First-principles data

Task: estimate the HSE result for Bi4Ca4SrBa3S2 in Amm2.
Answer: mean distance from Ba to its nearest neighbour 3.162 Å